Calculated properties

the Ta₄GaSi(112) surface (I422, #97) was studied in DFT-r2SCAN, where its γ_surf equals 2.5 J m-2.
ordered Sc₀.₅In₀.₅N (Pna2₁, #33) was studied in r2SCAN with independent particles and HSE06's gap, at long wavelengths, where its long-wavelength birefringence in the independent-particle approximation equals 0.035 and its n(0) (IPA) equals 2.38.
Within DFT-HSE06, RuAsTe (P2₁/c, #14) is found to have an atomic volume of 19 Å³ per atom.
Within DFT-r2SCAN, LaCuSi (P6₃/mmc, #194) is found to have a photon-energy span of the hyperbolic band of 0.00 eV, a C*ab of 4, a L* value of 70, a CIE a* of 4, a b* (yellowness/blueness) of 0.0 and a minimum plasma frequency over polarization directions of 1.40 eV.
the Sc₅MoN₆(131) surface (C2/m, #12) was studied in DFT-r2SCAN, where its γ_surf equals 1.4 J m-2.
Sc₄Rh (I4/m, #87) was studied in r2SCAN+rVV10, for the best-conducting or the mean polarisation (remark: above a zero of ε1 at 2.01 eV that is too damped to count), where its Epl of the lowest plasmon mode (best-conducting or average polarization) equals 12.72 eV.
V₂WO₆ (P4₂/mnm, #136) was studied in r2SCAN+U, where its calculated Eg^dir equals 0.98 eV.
ordered Mg₀.₅Hg₀.₅O (R-3m, #166) was studied in HSEsol, of the electrons alone, at long wavelengths, where its birefringence Δn equals 0.185 and its refractive index (RI) equals 2.130.
Within DFT-r2SCAN, Sc₄RuAl₃ (P4/mmm, #123) is found to have an atomic volume of 18 Å³ per atom.
The (010) surface of Ni2V2O7 (P21/c) was studied in r2SCAN+U, where its γ_surf equals 0.7 J m-2.
Within DFT-r2SCAN, Sc3S4 (I4/mmm) is found to have a λ⟨ω²⟩ (r2SCAN, with any SOC correction) of 218 meV² and an electron-phonon-coupling-weighted log-average phonon energy of 26.7 meV.
Within TASK, Rb₅O₂F (Cmcm, #63) is found to have a calculated smallest vertical gap minus fundamental gap at the TASK level of 0.03 eV.
MgZn2Se3 (Imm2) was studied in DD-RSH-CAM with spin-orbit coupling, where its calculated DD-RSH-CAM minimum direct gap minus fundamental gap equals 0.00 eV.
CdAlSbTe (R3m, #160) was studied in r2SCAN+rVV10, where its E_form equals -0.4 eV atom⁻¹.
SrZnSnSe₄ (Ama2, #40) was studied in DFT-r2SCAN, where its lattice thermal conductivity along the a axis at 300 K from the Boltzmann transport equation with r2SCAN equals 1.14 W/(m K), its b-axis lattice thermal conductivity at 300 K from the Boltzmann transport equation with r2SCAN equals 1.40 W/(m K), its r2SCAN BTE lattice thermal conductivity along c at 300 K equals 1.78 W/(m K), its Λ at κ_cum/κL = 0.5 (r2SCAN phonon BTE, 300 K) equals 27.8 nm, its direction-averaged phonon thermal conductivity of the isotopically pure crystal at 300 K from the Boltzmann transport equation with r2SCAN equals 1.45 W/(m K) and its four-phonon (4ph) share of scattering among the phonons responsible for heat transport at 300 K from the Peierls–Boltzmann equation in r2SCAN equals 6.4 %.
ordered PbSe₀.₅S₀.₅ (R-3m, #166) was studied in AMSET without the carriers' screening of phonons (r2SCAN's bands fitted to HSE06's, with spin-orbit coupling), where its relative contribution of polar optical phonons to hole scattering in the pure crystal at 900 K equals 97 %, its AMSET peak σS² along the most favorable axis divided by σS² along the least favorable axis at equal p-type doping and 900 K equals 1.0, its (S²σ)_max for hole doping along the highest-PF axis (AMSET, T = 900 K) equals 19.7 μW/(cm K²), its hole conductivity σp from AMSET (10¹⁹ holes/cm³, 900 K) equals 125 S/cm and its μh (p = 10¹⁹ cm⁻³, 900 K, AMSET) equals 62 cm² V⁻¹ s⁻¹.
Pd₂Te (Pnma, #62) was studied in r2SCAN, from the optical spectrum, where its free-carrier plasma frequency ωp equals 3.85 eV.
the Sc₃AuO(110) surface (I4/mcm, #140) was studied in DFT-r2SCAN, where its γ_surf equals 1.6 J m-2.
Within DFT-r2SCAN, Cu₂MnS₃ (Fdd2, #43) is found to have a modulus of rigidity (G) of 19 GPa and a Young's modulus of elasticity of 52 GPa.
Within r2SCAN+rVV10, PKU-5 (Al4B6O15) is found to have an atomic volume of 10 Å³ per atom.
CaCuN (P42/mmc) was studied in Meep, on r2SCAN+rVV10 with the gap of HSE06, where its 193 nm extinction ratio as a wire-grid polarizer equals 16.7 dB and its optical transmission through the wire-grid polarizer (WGP) at 193 nm equals 26 %.
ordered In₀.₂₅Al₀.₇₅Te (Cm, #8) was studied in HSEsol, where its E_form equals -0.4 eV atom⁻¹.
Rb2CuTaTe4 (Fddd) was studied in r2SCAN+rVV10, where its E_form equals -0.8 eV atom⁻¹.
LaI2Br (Cmc21) was studied in HSE06+D3, where its calculated electronic band gap equals 2.8 eV.